DFT results

compound & symmetry & functional & result \\
\hline
IrTeF$_7$ & C2/m & r2SCAN+rVV10 & density 5.14 g/cm3; decomposition energy ΔE$_d$ (compound minus competing phases) 84 meV atom⁻¹; energy of cohesion 3.69 eV atom⁻¹ \\
InLaS$_2$ & I4$_1$/amd & HSE06 & calculated band gap 0.2 eV \\